DFT results

| formula | space group | system | method | remark | result | measured |
|---|---|---|---|---|---|---|
| Hf2VMo2 | R-3m, rhombohedral | +3.6% uniaxial strain along [11-20] | PET-OMAD-S (machine-learned potential) | - | energy relative to the unstrained cell 5.668 meV/atom; uniaxial stress, positive in tension 3.301 GPa | - |
| In3Al3P2As4 | P3m1, trigonal | - | rMS-RPBEl | - | hole mass (harmonic mean over directions) 0.175 m_e | - |
| MgCdV2O7 | C2, monoclinic | - | SCAN+rVV10 | - | volume 12.9 Å³/atom | - |
| In3GaSe2S2 | R3m | +1.5% uniaxial strain along [11-20] | PET-OMat-S+D3(BJ) (machine-learned potential) | - | energy relative to the unstrained cell 1.067 meV/atom; uniaxial stress, positive in tension 0.899 GPa | - |
| Cu3AlS4 | I-42m | - | GGA-PBEsol | - | resistivity at 300 K 34.4 μΩ cm | - |
| KCd2InSe4 | I-42m, tetragonal | +2% biaxial strain in the (001) plane | MACE-MPA-0 (machine-learned potential) | doubtful: it relaxed to a cell whose proportions differ from the given one's by over 8% | lowest optical phonon at the zone centre (negative if imaginary) 37.73 cm⁻¹ | - |
| TaSi3C4 | R3m | - | HSE | - | density of states within about 0.2 eV of the Fermi level 0.255 states/eV per atom | - |
| PbSnSSe | R3m, rhombohedral | - | r²SCAN | doubtful: the cells may differ in a second way, such as a distortion that only some of them made, so their differences needn't come from the stated change; without LO-TO splitting | highest zone-center phonon 228 cm-1 | - |
| Au2CrO2 | P-3m1 | +1% biaxial strain in the (0001) plane, other dimensions held | AM05 | - | spin polarisation near the Fermi level 87.36 %; largest spin moment on one atom 2.208 μB | - |
| InAlN2 | R3m | +3% biaxial strain in the (10-10) plane | evGW0@r²SCAN | - | theoretical smallest direct gap 1.552 eV | Al0.5In0.5N (alloy, wurtzite, P63mc): optical gap = 2.56 eV (film, sputtered on sapphire, degenerate n-type 10^20-10^21 cm-3, Burstein-Moss shifted) |
| Ga2Al3P3As2 | Imm2, orthorhombic | - | mBJ | - | hole mass (harmonic mean over directions) 0.367 m_e | - |
| MoRu4Co | R3, rhombohedral | +0.8% biaxial strain in the (0001) plane | r²SCAN | - | lattice constant a 4.697 Å; lattice constant c 12.66 Å; density 11.51 g/cm³; mean distance to the nearest neighbour 2.601 Å; shortest distance from Co to its first shell of neighbours 2.595 Å; longest distance from Co to its first shell of neighbours 2.713 Å | - |
| LuAP | R-3c, rhombohedral | on the lattice of LaAlO3 | HSE | - | theoretical smallest direct gap 6.112 eV | - |
| Pd2PtSn | P4/mmm, tetragonal | - | MACE-MPA-0 (machine-learned potential) | without LO-TO splitting | highest zone-center phonon 183 cm-1 | - |
| MgC2 | P42/mnm | +1% biaxial strain in the (001) plane | r²SCAN | - | energy relative to the unstrained cell 1.735 meV/atom; mean in-plane stress, positive in tension 2.126 GPa | - |
| In5N2PAs2 | Cm, monoclinic | - | r²SCAN | - | density 5.927 g/cm³; mean distance to the nearest neighbour 2.340 Å; lattice constant a 13.11 Å; lattice constant b 3.974 Å; lattice constant c 9.748 Å; β of the conventional cell 120.2 ° | - |